First-principles data

Compound & Symmetry & Theory & Result \\
\hline
Ho5CoBi2 & Pnma & r2SCAN+rVV10 & formation enthalpy -0.65 eV per atom \\
Li$_{2}$ZnSi & P6$_{3}$/mmc & r²SCAN & density ρ 2.85 g/cm³; decomposition energy ΔE$_{d}$ (compound minus competing phases) -46 meV per atom; cohesive energy per atom 2.64 eV per atom; density of states at the Fermi energy 0.09 per eV per atom \\